PET-OMat-S (machine-learned potential) predicts that NaVO₂S (P4/mmm, tetragonal) (in the NaTaO₂S lattice) has a lowest optical phonon at the zone centre (negative if imaginary) of -485.3 cm⁻¹.

revPBE gives CdHgSSe (R3m) (-3% biaxial strain in the (0001) plane, other dimensions held) an energy relative to the unstrained cell of 20.32 meV/atom and a mean in-plane stress, positive in tension of -4.069 GPa.